DFT results

[ωB97X-D3(BJ)] gaseous Ru(dmbd)(CO)⁺, doublet, cation of: carbonyl(2,3-dimethylbutadiene)ruthenium: shortest Ru–C bond length (central atom to ligand) = 1.962 Å, center-to-ligand d_max(Ru–C) = 2.242 Å, C-Ru-dmbd angle = 132 degrees